amorphous Hf0.5Zr0.5O2 on amorphous SiO2, Hf atom (bonded to 6 O at 2.02 to 2.22 Å and 1 H at 2.20 Å; bonded to the added H; 3.4 Å into the amorphous Hf0.5Zr0.5O2 from the interface) at interstitial H (charge -2; spin moment 1 μB; 4.5 Å into the amorphous Hf0.5Zr0.5O2 from the interface) in a stack; PBEsol ΔSCF on HSE06 geometries (remark: atoms' shifts narrowly missed their lab check; one small model of the interface; includes a wider rearrangement of the stack; the frozen core made Hf's shifts 21% too large in test molecules); initial-state part of the Hf 4f shift (relative to the same atom without the defect): -0.26 eV
a-HfO₂-coated a-Al₂O₃, Hf atom (bonded to 6 O at 2.07 to 2.37 Å; 2.5 Å from the defect's centre; 3.5 Å into the amorphous HfO2 from the interface) at an O vacancy (charge -2; spin moment 2 μB; 5.1 Å into the amorphous HfO2 from the interface) in a stack; PBEsol ΔSCF on HSE06 geometries (remark: atoms' shifts narrowly missed their lab check; one small model of the interface; includes a wider rearrangement of the stack; the frozen core made Hf's shifts 21% too large in test molecules); initial-state part of the Hf 4f shift (relative to the same atom without the defect): -0.88 eV; final-state (screening) part of the Hf 4f shift (relative to the same atom without the defect): -0.81 eV